Calculated properties

bare Cu(111) surface, bis(2,4-dimethylpentadienyl)ruthenium adsorbed on a full inhibitor layer of butanethiol (bound by BuSH → C4H9S* + ½ H2; 6.1 per nm²), less one molecule per cell,, slab cell with a surface area of 1.48 nm² / optB88-vdW//r2SCAN+rVV10 (remark: not checked against measurements) / molecular adsorption energy (negative if bound): -0.83 eV
TiN(111) with θ(O) = 1 at the next N sites and θ(H) = 1/3 on top of the O, dicarbonyl(cyclopentadienyl)cobalt adsorbed, slab cell with a surface area of 0.93 nm² / rev-vdW-DF2//r2SCAN+rVV10 (remark: not checked against measurements) / molecular adsorption energy (negative if bound): -0.84 eV
amorphous SiO2 with 4.1 OH per nm², reaction Mo(MeCp)(CO)2(NO) → Mo(MeCp)(CO)(NO)* + CO (Mo(MeCp)(CO)2(NO) = dicarbonyl(methylcyclopentadienyl)(nitrosyl)molybdenum) at a full inhibitor layer of bis(dimethylamino)dimethylsilane (bound by SiMe2(NMe2)2 + H* → SiC4H12N* + C2H7N; 2.1 per nm²), 1.45 nm² cell, gas at 10 Pa / transition-state theory on ωB97M-V//r2SCAN+rVV10 (remark: not checked against measurements; an unconfirmed saddle; one patch of a glass that a learned potential made; the slab has a lower form; with estimated vibrations) / log10 of the surface reaction rate constant relative to the adsorbed state, k in s⁻¹, T = 250 °C: -5.1
hydroxylated (0001) face of hexagonal La2O3 at an areal OH density of 10.0 nm⁻², reaction MoO2Cl2 → MoO2Cl* + Cl* at a full inhibitor layer of aniline (bound by aniline + OH* → C6H6N* + H2O; 3.3 per nm²), lateral cell area 1.20 nm², under 10 Pa of gas / transition-state theory on r2SCAN+rVV10 (remark: not checked against measurements; from a constrained structure, not a true saddle; the constraint may raise the top; the slab has a lower form; the surface has many forms, and lower ones may exist; with estimated vibrations) / log10 of the forward prefactor in s⁻¹ at 400 °C, with the adsorbed state as the initial state: 12.4 / log10 of the surface reaction rate constant relative to the adsorbed state, k in s⁻¹, T = 400 °C: 5.7
amorphous HfO2 with 6.7 OH per nm², reaction [C4H9S]* + ZrCp(NMe2)3 → NMe2* + [C4H9S]Zr(C5H5)(NMe2)2 (ZrCp(NMe2)3 = (cyclopentadienyl)tris(dimethylamido)zirconium) at a full inhibitor layer of butanethiol (bound by BuSH + OH* → C4H9S* + H2O; 3.3 per nm²), 1.19 nm² cell / optB88-vdW//r2SCAN+rVV10 (remark: not checked against measurements; from a constrained structure, not a true saddle; one patch of a glass that a learned potential made) / transition-state energy relative to the separated reactants: 0.22 eV / activation energy Ea referenced to the adsorbed state: 1.32 eV
a-Si3N4 with an areal density of 4.3 per nm² for NH2 and 4.3 per nm² for NH, reaction [C8H18O3P]* + Mo(CO)6 → [C8H18O3P]Mo(CO)5* + CO at a full inhibitor layer of octylphosphonic acid (bound by OctPO3H2 + NH2* → PC8H18O3* + NH3; 4.3 per nm²), less one molecule per cell,, lateral cell area 1.16 nm², under 10 Pa of gas / transition-state theory on HSE06-D3(BJ)//r2SCAN+rVV10 (remark: not checked against measurements; its edge-sharing tetrahedra may be unusually reactive; one patch of a glass that a learned potential made; the reference layer relaxed to a lower form; the slab has a lower form; with estimated vibrations) / log10 of the net rate per site in s⁻¹ at 150 °C, for this reaction in the absence of competing ones: -18.9 / log10 of the net rate per site in s⁻¹ at 250 °C, for this reaction in the absence of competing ones: -15.4 / log10 of the net rate per site in s⁻¹ at 350 °C, for this reaction in the absence of competing ones: -12.9
(NH2 + H)/Si(100)-(2×1) (1 NH2 and 1 H per dimer, all NH2 on the same side of the row), reaction Ru(dmbd)(CO)3 → Ru(dmbd)(CO)2* + CO (Ru(dmbd)(CO)3 = tricarbonyl(2,3-dimethylbutadiene)ruthenium), slab cell with a surface area of 1.18 nm² / rev-vdW-DF2//r2SCAN+rVV10 (remark: r2SCAN+rVV10 missed its lab check on barriers) / activation energy Ea referenced to the adsorbed state: 1.61 eV / transition-state energy relative to the separated reactants: 1.05 eV
bare W(110) surface, pentakis(dimethylamido)tantalum adsorbed on a full inhibitor layer of aniline (bound by aniline → C6H6N* + ½ H2; 2.7 per nm²), slab cell with a surface area of 1.48 nm² / transition-state theory on optB88-vdW//r2SCAN+rVV10 (remark: not checked against measurements; with estimated vibrations) / Arrhenius Ea for molecular desorption at 250 °C: 1.11 eV / log10 of the molecular desorption rate constant in s⁻¹ at 150 °C: 6.4 / log10 of the molecular desorption rate constant in s⁻¹ at 250 °C: 9.0 / log10 of the molecular desorption rate constant in s⁻¹ at 350 °C: 10.7
bare C54 TiSi2(001) surface, H2O adsorbed on a full inhibitor layer of trimethoxy(propyl)silane (bound by Si(nPr)(OMe)3 → SiC5H13O2* + CH3O*; 1.3 per nm²), slab cell with a surface area of 1.57 nm² / transition-state theory on optB88-vdW//r2SCAN+rVV10 (remark: r2SCAN+rVV10 missed its lab check on layers' densities and losses; the slab has a lower form) / Arrhenius Ea for molecular desorption at 250 °C: 0.76 eV / log10 of the molecular desorption rate constant in s⁻¹ at 150 °C: 6.7 / log10 of the molecular desorption rate constant in s⁻¹ at 250 °C: 8.4 / log10 of the molecular desorption rate constant in s⁻¹ at 350 °C: 9.6 / log10 of the molecular desorption rate constant in s⁻¹ at 450 °C: 10.4
wurtzite CoO(0001) with 5.7 bridging OH per nm² (a model of cobalt's native oxide), reaction OH* + EtOH → OEt* + H2O (EtOH = ethanol), 1.40 nm² cell, gas at 10 Pa / transition-state theory on optB88-vdW//r2SCAN+rVV10 (remark: r2SCAN+rVV10 missed its lab check on sticking probabilities; an upper limit; includes a rearrangement of the surface; no saddle was found; this method nearly closes the oxide's gap) / log10 of the net rate per site in s⁻¹ at 150 °C, for this reaction in the absence of competing ones: 4.6 / log10 of the net rate per site in s⁻¹ at 250 °C, for this reaction in the absence of competing ones: 4.5 / log10 of the net rate per site in s⁻¹ at 350 °C, for this reaction in the absence of competing ones: 4.5 / log10 of the net rate per site in s⁻¹ at 450 °C, for this reaction in the absence of competing ones: 4.4
bare Ru(0001) surface, reaction Ru(EtCp)2 → C14H17Ru* + H* (by C-H scission; Ru(EtCp)2 = bis(ethylcyclopentadienyl)ruthenium) at a full inhibitor layer of benzoic acid (bound by PhCOOH → C7H5O2* + ½ H2; 1.9 per nm²), less one molecule per cell,, slab cell with a surface area of 1.57 nm² / optB88-vdW//r2SCAN+rVV10 (remark: not checked against measurements; no path to this product was searched; the inhibitors move aside, over an unknown barrier) / reaction energy before product desorption, relative to the separated reactants: -3.03 eV
hydroxylated (-111) surface of monoclinic ZrO2, with 4.5 bridging OH groups per nm², reaction Ru(cymene)(chd) → Ru(cymene)* + chd (Ru(cymene)(chd) = (1,3-cyclohexadiene)(p-cymene)ruthenium), lateral cell area 1.33 nm², under 10 Pa of gas / transition-state theory on r2SCAN+rVV10 (remark: not checked against measurements; other bonds change too) / Ea for desorption of the gaseous product (Arrhenius, 250 °C): 0.53 eV / log₁₀ of the Arrhenius prefactor for desorption of the gaseous reaction product, in s⁻¹, at 250 °C: 16.2 / log10 of the desorption rate constant of the gaseous product in s⁻¹ at 250 °C: 11.1
clean CoSi2(111) surface with Si-Co-Si trilayer termination, HfCl4 adsorbed on a full inhibitor layer of butanethiol (bound by BuSH → C4H9S* + H*; 3.6 per nm²), lateral cell area 1.10 nm², under 10 Pa of gas / transition-state theory on rev-vdW-DF2//r2SCAN+rVV10 (remark: not checked against measurements; with estimated vibrations) / log10 θeq of the intact molecule at 250 °C, neglecting reactions: -9.9
bare Pt(111) surface, H2O adsorbed on a full inhibitor layer of pyridine (bound by pyridine → C5H4N* + ½ H2; 4.2 per nm²), slab cell with a surface area of 1.67 nm² / transition-state theory on r2SCAN+rVV10 (remark: this method missed its lab check on layers' densities and losses) / Arrhenius Ea for molecular desorption at 250 °C: 0.21 eV / log10 A (s⁻¹), molecular desorption, 250 °C: 14.5 / log10 of the molecular desorption rate constant in s⁻¹ at 150 °C: 12.0 / log10 of the molecular desorption rate constant in s⁻¹ at 250 °C: 12.5 / log10 of the molecular desorption rate constant in s⁻¹ at 350 °C: 12.8 / log10 of the molecular desorption rate constant in s⁻¹ at 450 °C: 13.0
uncovered WC(0001) terminated by W, MoO2Cl2 adsorbed, slab cell with a surface area of 0.88 nm² / RPBE//r2SCAN+rVV10 (remark: not checked against measurements; a bond of the adsorbed molecule is much longer than in the gas; a lower, reacted state exists; a structure isn't fully relaxed) / molecular adsorption energy (negative if bound): -2.22 eV
bare Co(0001), reaction HfCl4 → HfCl3* + Cl* at a full inhibitor layer of trimethoxy(propyl)silane (bound by Si(nPr)(OMe)3 → SiC6H15O3* + ½ H2; 1.4 per nm²), less one molecule per cell,, 1.47 nm² cell, gas at 10 Pa / transition-state theory on optB88-vdW//r2SCAN+rVV10 (remark: not checked against measurements; from a constrained structure, not a true saddle; with estimated vibrations) / log10 of the surface reaction rate constant relative to the adsorbed state, k in s⁻¹, T = 250 °C: 11.1
bare NiAl(110), reaction [C4H9S]* + MoCl5 → Cl* + [C4H9S]MoCl4 at a full inhibitor layer of butanethiol (bound by BuSH → C4H9S* + ½ H2; 6.5 per nm²), 0.92 nm² cell, gas at 10 Pa / transition-state theory on optB88-vdW//r2SCAN+rVV10 (remark: not checked against measurements; an inhibitor lifts off the surface, over an unknown barrier; from a constrained structure, not a true saddle; includes a rearrangement of the surface; the top is only an upper limit; the top may be a constrained point on the way into the layer; with estimated vibrations) / log10 of the probability of reaction per gas-surface collision at 400 °C: -12.8
amorphous InGaZnO4 with 6.9 OH per nm², reaction O-H* + Ru(tmm)(CO)3 → O-Ru(CO)3(tmm·H)* (Ru(tmm)(CO)3 = tricarbonyl(trimethylenemethane)ruthenium) at a full inhibitor layer of aniline (bound by aniline + OH* → C6H6N* + H2O; 4.3 per nm²), 1.16 nm² cell / optB88-vdW//r2SCAN+rVV10 (remark: not checked against measurements; from a constrained structure, not a true saddle; one patch of a glass that a learned potential made; the slab has a lower form) / transition-state energy relative to the separated reactants: 2.84 eV / activation energy Ea referenced to the adsorbed state: 3.57 eV / ΔE‡ shift of the TS level by the inhibitor (inhibited − uninhibited, best site on each): 2.69 eV
bare Mo(110), tris(tert-butoxy)(hydroxy)silane adsorbed on a full inhibitor layer of (dimethylamino)trimethylsilane (bound by SiMe3(NMe2) → SiC5H14N* + ½ H2; 2.0 per nm²), less one molecule per cell,, 1.54 nm² cell, gas at 10 Pa / transition-state theory on optB88-vdW//r2SCAN+rVV10 (remark: not checked against measurements; with estimated vibrations) / log10 θeq of the intact molecule at 250 °C, neglecting reactions: -1.7
non-crystalline Al2O3 with 7.2 surface OH groups per square nanometer, reaction O-H* + MoCl5 → O-MoCl4* + HCl at a full inhibitor layer of octylphosphonic acid (bound by OctPO3H2 → OctPO3H2*; 4.5 per nm²), less one molecule per cell,, lateral cell area 1.11 nm², under 10 Pa of gas / transition-state theory on r2SCAN+rVV10 (remark: not checked against measurements; from a constrained structure, not a true saddle; one patch of a glass that a learned potential made; the reference layer relaxed to a lower form; the slab has a lower form; the true top may be higher; with estimated vibrations) / log10 of the forward prefactor in s⁻¹ at 400 °C, with the adsorbed state as the initial state: 10.3 / log10 of the surface reaction rate constant relative to the adsorbed state, k in s⁻¹, T = 400 °C: 1.7
Mo native oxide, modeled as a-MoO3 with 4.1 OH/nm², reaction MoCl5 → MoCl4* + Cl* at a full inhibitor layer of acetic acid (bound by AcOH + OH* → C2H3O2* + H2O; 4.1 per nm²), less one molecule per cell,, lateral cell area 1.46 nm², under 10 Pa of gas / transition-state theory on HSE06-D3(BJ)//r2SCAN+rVV10 (remark: not checked against measurements; from a constrained structure, not a true saddle; its electronic state is in doubt; may be too low, as electrons probably enter the slab's coarsely sampled conduction band; one patch of a glass that a learned potential made; the reference layer relaxed to a lower form; with estimated vibrations) / log10 of the surface reaction rate constant relative to the adsorbed state, k in s⁻¹, T = 400 °C: 10.1
native-oxide model for ruthenium consisting of a disordered RuO2 layer on Ru(0001) with 3.8 OH per square nanometre, reaction O-H* + Ta(NMe2)5 → O-Ta(NMe2)4* + HNMe2 (Ta(NMe2)5 = pentakis(dimethylamido)tantalum), slab cell with a surface area of 1.57 nm² / optB88-vdW//r2SCAN+rVV10 (remark: not checked against measurements; its electronic state is in doubt; one patch of a glass that a learned potential made) / reaction energy before product desorption, relative to the separated reactants: -2.86 eV / reaction energy including product desorption, relative to the separated reactants: -2.11 eV / reaction energy from the separated reactants to the separated products, with the surface annealed: -2.55 eV / energy of desorption of the volatile product: 0.74 eV